DFT results

Be2H2O (I-4m2) by r2SCAN meta-GGA → magnetic moment 0.00 μB per atom
cesium magnesium iodide (Cs2MgI4) (I4/mmm) by HSEsol → magnetic moment 0.00 μB per atom
potassium cadmium arsenide (KCdAs) (P-6m2) by r2SCAN+rVV10 → volume 29.7 Å³/atom
zirconium cobalt indium hydride (Zr3Co3In3H2) (P-62m) by r2SCAN meta-GGA → crystal density 8.12 g/cm³, energy above the convex hull of competing phases 21 meV/atom, cohesive energy (E_coh) 4.30 eV/atom, Fermi-level density of states 0.17 per eV per atom